First-principles data

Formula, Space group, Case, Functional, Computed bandgap energy [eV]
Nb2CSi, Imm2, on the lattice of W2CSi, r²SCAN+rVV10+SOC, 0.0